With r²SCAN, we obtain for Cd_Pt in fluorite-type PtIn2 (1 in every 8 substituted) a lattice constant a of 6.457 Å, a mean distance from the doped site to its 8 nearest neighbours of 2.914 Å and a change in volume per atom of 2.190 %. With r²SCAN, we obtain for Pb2CGe (R3m) a lattice constant a of 4.092 Å and a lattice constant c of 20.85 Å. Calculations on ZnSe (Cm) with r²SCAN yield a lattice constant a of 6.935 Å, a lattice constant b of 4.004 Å and a lattice constant c of 19.79 Å. Calculations on Zr_Co in L12 TaCo3 (1 in every 24 substituted) with r²SCAN yield a lattice constant a of 3.641 Å, a mean distance from the doped site to its 12 nearest neighbours of 2.670 Å and a change in volume per atom of 3.388 %. Calculations on FePd3 (I4/mmm) with r²SCAN yield a lattice constant a of 3.880 Å and a lattice constant c of 7.645 Å. With r²SCAN, we obtain for Ge_Bi in Ti6ZnBi (Pm-3) (1 in every 4 substituted) a lattice constant a of 5.141 Å, a mean distance from the doped site to its 12 nearest neighbours of 2.801 Å and a change in volume per atom of -1.900 %. With r²SCAN, we obtain for Fe substituting for Sn in Cu3Sn (P63/mmc) (1 in 6) a lattice constant a of 5.412 Å, a lattice constant c of 4.310 Å, a mean distance from the doped site to its 12 nearest neighbours of 2.625 Å and a change in volume per atom of -2.731 %. Calculations on PbCd2Hg2Se5 (P1) with PBEsol yield a lattice constant a of 4.360 Å, a lattice constant b of 6.172 Å and a lattice constant c of 11.82 Å.